C, sheet, +1.2% biaxial strain in its plane
functional: DFT-PBEsol
elastic strain energy: 9.482 meV/atom
average in-plane stress (tensile positive): 4.777 N/m

rhombohedral BaTiO3 [R3m], under biaxial strain of +2% in the (0001) plane
functional: rigid-ion Morse (force field)
remark: doubtful
elastic strain energy: 11.47 meV/atom
direction-averaged in-plane stress σip (positive for tension): 6.915 GPa

Be2Zn3S3Se2 [R3m]
functional: WC
lowest q = 0 optical phonon frequency ν_opt (minus sign if imaginary): 47.42 1/cm

GaVCGe [P3m1], at 3 GPa
functional: DFT-PBEsol
volumetric strain: -4.649 %

TaVO5 [P21/m], under biaxial strain of +2.4% in the (001) plane
functional: PET-OMAD-S+D3(BJ) (machine-learned potential)
elastic strain energy: 11.76 meV/atom
direction-averaged in-plane stress σip (positive for tension): 6.623 GPa

TaVC2 [P4/mmm]
functional: DFT-PBEsol
formation enthalpy: -0.55 eV atom⁻¹

Ga2Al2BP5 [R3m], ε_[11-20] = -4.5%, uniaxial
functional: GFN1-xTB (tight binding)
atomic volume: 19.7 Å3/atom

NiPd [P4/nmm]
functional: DFT-PBEsol
density: 10.91 g/cc
avg. NN distance rNN: 2.494 Å
cell parameter a: 2.663 Å
length of lattice vector c: 7.088 Å
average Pd-site bond length (12 nearest neighbors): 2.678 Å